| Compound | Symmetry | Method | Result |
|---|---|---|---|
| Al3Ti6C2N | Cm, monoclinic | r2SCAN | D(E) averaged from about 0.4 eV below to about 0.4 eV above E_F 0.425 states/eV per atom |
| Ru2SrSiP | I4mm, tetragonal | MS1 | D(E) averaged from about 0.4 eV below to about 0.4 eV above E_F 0.436 states/eV per atom |
| SnTiZr2S6Se2 | Cm, monoclinic | r²SCAN+D3(BJ) | D(E) averaged from about 0.4 eV below to about 0.4 eV above E_F 0.121 states/eV per atom; Γ-point frequency of the computational cell's topmost phonon branch 350.3 1/cm |
| SnLa4Se2S | I4/mmm, tetragonal | r²SCAN+D3(BJ) | D(E) averaged from about 0.4 eV below to about 0.4 eV above E_F 0.442 states/eV per atom; enthalpy of mixing ΔH_mix from the I4/mmm end members La4SnSe3 and La4SnS3 0.860 meV/atom |
| Sr4MnPdO6 | C2/m | optB86b-vdW | D(E) averaged from about 0.4 eV below to about 0.4 eV above E_F 0.161 states/eV per atom; spin polarization P close to the Fermi level -21.50 %; largest local spin magnetic moment μ_spin 3.137 μ_B |
| Co-Mn compound CoMn | Pm-3m, cubic | PBEsol | D(E) averaged from about 0.4 eV below to about 0.4 eV above E_F 0.884 states/eV per atom; spin polarization P close to the Fermi level 73.72 %; Γ-point frequency of the computational cell's topmost phonon branch 320.4 1/cm; largest local spin magnetic moment μ_spin 2.712 μ_B |
| Ta5Ge | P2/m | HSE06 | D(E) averaged from about 0.4 eV below to about 0.4 eV above E_F 0.562 states/eV per atom |
| Zr-Ta-Pd-Zn compound ZrTa2Pd3Zn6 | Imm2, orthorhombic | HISS | D(E) averaged from about 0.4 eV below to about 0.4 eV above E_F 0.233 states/eV per atom |
| Sr4Pt | P2/m | r²SCAN+SOC | D(E) averaged from about 0.4 eV below to about 0.4 eV above E_F 0.761 states/eV per atom |
| Ir-Zn-Al-Ga compound Ir6Zn3Al2Ga | Immm, orthorhombic | MS-B86bl | D(E) averaged from about 0.4 eV below to about 0.4 eV above E_F 0.322 states/eV per atom; enthalpy of mixing ΔH_mix from the Fm-3m end members Ir2ZnGa and Ir2ZnAl -2.023 meV/atom |
| Sc-Zr-Ti-Cu compound Sc2ZrTiCu8 | I4/mmm, tetragonal | HSE06 | D(E) averaged from about 0.4 eV below to about 0.4 eV above E_F 0.256 states/eV per atom; spin polarization P close to the Fermi level -2.88 %; largest local spin magnetic moment μ_spin 0.874 μ_B |
| AlGa5PN5 | P3m1, trigonal | r2SCAN | D(E) averaged from about 0.4 eV below to about 0.4 eV above E_F 0.039 states/eV per atom |
| Sc-Pb compound Sc2Pb | P63/mmc, hexagonal | vdW-DF | D(E) averaged from about 0.4 eV below to about 0.4 eV above E_F 1.394 states/eV per atom |
| vanadium sulfide VS2 | P63/mmc, hexagonal | r²SCAN+D3(BJ) | D(E) averaged from about 0.4 eV below to about 0.4 eV above E_F 0.395 states/eV per atom; spin polarization P close to the Fermi level 1.14 %; largest local spin magnetic moment μ_spin 0.954 μ_B |
| Sc-Co compound Sc2Co | I4/mcm, tetragonal | r²SCAN+SOC | D(E) averaged from about 0.4 eV below to about 0.4 eV above E_F 1.064 states/eV per atom |
| ZnAg2SiS2Te2 | Fmm2, orthorhombic | rev-vdW-DF2 | D(E) averaged from about 0.4 eV below to about 0.4 eV above E_F 0.087 states/eV per atom |